| formula | space group | theory | result |
|---|---|---|---|
| Ni3Sb2S2 | R-3m | r2SCAN+rVV10 | formation energy -0.29 eV per atom |
| IrTeBr | P3m1, No. 156 | r2SCAN+D4 | volume per atom 25.9 Å³ per atom |
| TiTa4 | I4/m | DFT-r2SCAN | volume per atom 17.9 Å³ per atom |
| Nb<sub>9</sub>Cu | R-3m, No. 166 | DFT-r2SCAN | density 8.55 g cm⁻³; energy above the convex hull of competing phases 77 meV/atom; E<sub>coh</sub> per atom 6.10 eV per atom; total DOS at the Fermi energy 1.35 per eV per atom |
| SrNiO3 | I4/mcm | DFT-r2SCAN | volume per atom 11.0 Å³ per atom |
| NaLi4I5 | P3m1 | r2SCAN+rVV10 | formation energy -1.36 eV per atom |
| Ce<sub>2</sub>U<sub>4</sub>Co<sub>9</sub>B<sub>4</sub> | P6/mmm, No. 191 | DFT-r2SCAN | largest local moment 0.97 Bohr magnetons; J<sub>s</sub> 0.22 T; energetic preference for ferromagnetism over the lowest-lying alternative ordering 5.5 meV per magnetic atom |
| YbZr2O5 | Cmcm | DFT-r2SCAN | formation energy -3.60 eV per atom |